Simulation summary

C₇H₇ClO₄ (P-1, no. 2) was studied in LDA (remark: doubtful: it includes the strain energy of another functional's geometry), where its ΔE_f equals -0.65 eV per atom. Ca₂MgRhO₆ (R-3, no. 148) was studied in r²SCAN (remark: not the ground state), where its unit-cell parameter a equals 5.504 Å, its c equals 13.09 Å, its density equals 4.401 g cm⁻³, its average nearest-neighbor distance ⟨d_NN⟩ equals 2.011 Å, its distance from calcium to the closest atom in its first coordination shell equals 2.330 Å and its longest Ca–X distance (X = first-shell neighbor) equals 2.330 Å. Within r²SCAN, MgGa₂GeO₆ (R-3, no. 148) is found to have a median photon energy hν for optical transitions of 11.09 eV. MnPtPd₂ (P4/mmm, no. 123) was studied in LDA, where its ΔE_f equals -0.16 eV per atom. Within HSE06, CsAgGeF₆ (P312, no. 149) is found to have a volume per atom of 20.5 Å³ per atom. PbSbSe₂I (C2/m, no. 12) (pressurized to 3 GPa) was studied in HSE06, where its calculated bandgap energy equals 1.26 eV. molybdenum ditelluride (P-6m2, no. 187) (pressurized to 2 GPa) was studied in DSH, where its calculated bandgap energy equals 1.06 eV. Measurements on MoTe2 (2H) at ambient pressure find a band gap of 1.0 eV (bulk, approximate value). MnFePt₂Ni₄ (Pmm2, no. 25) was studied in r²SCAN, where its density equals 12.29 g cm⁻³, its average nearest-neighbor distance ⟨d_NN⟩ equals 2.548 Å, its unit-cell parameter a equals 3.644 Å, its cell length b equals 3.706 Å, its c equals 7.364 Å and its average distance from the Pt site to its 12 nearest neighbors equals 2.628 Å. VPt₂Al₄ (R-3m, no. 166) (+3% axial strain along [1-100] at fixed cross-section) was studied in PBEsol (remark: not the ground state), where its electronic DOS in a window of about ±0.4 eV centered on the Fermi energy equals 0.506 states/eV per atom, its maximum local spin moment equals 2.020 μ_B, its strain energy equals 11.37 meV atom⁻¹ and its applied uniaxial stress (σ > 0 for tension) equals 7.649 GPa. Within HSE06, Ni3Cu3Ga2 (Pmmm) is found to have a calculated bandgap energy of 0.00 eV. Within PET-OMAD-S (machine-learned potential), Ba2AuAg3Ge4 (P-4m2) is found to have a lowest optical-branch frequency at the BZ center (negative for an imaginary mode) of 17.93 cm⁻¹. Within optB88-vdW, InGaAsSb (P4/mmm, no. 123) is found to have a volume per atom of 25.0 Å³ per atom.